crystal	case	functional	remark	H···N hydrogen-bond length [angstrom]
β-Si3N4(0001) with NH2 and NH coverages of 6.0 and 6.0 nm⁻²	band of the antisymmetric N-H stretch of weakly hydrogen-bonded NH2 bonded to Si (one mode per cell) at the reacting site after the step N-H* + SiMe2(NMe2)2 → N-SiMe2(NMe2)* + HNMe2, A_cell = 1.5 nm²	r2SCAN+rVV10	the product may have lower forms	2.38